Computed values

CoFeMn₂ [I4/mmm]; PBEsol+DMFT; largest lasting moment of a d shell in the paramagnet 0.845 μB; largest instantaneous moment of a d shell 2.211 μB
Tl₂PdF₆ [P-3m1]; HISS; mean electron mass 2.29 electron masses
Al₃Ga₃AsSb₅ [Pm], Zn_Ga (site 1 of 3), substitution level 1/6; DFT (LDA) (remark: doubtful: it includes the strain energy of another functional's geometry); substitution energy 0.6 eV
Al₆WTa [Cmmm]; DFT-HSE06; theoretical band gap 0.0 eV